Intact adsorbed HfF4 on amorphous SiO2 with a surface Si-CH3 density of 4.1 nm⁻² (coverage = 0.69/nm2) was studied in r2SCAN on r2SCAN+rVV10 geometries (remark: one small patch, and a learned potential made the glass), where its ΔE_vac (adsorbate-covered minus adsorbate-free surface) equals 0.84 eV.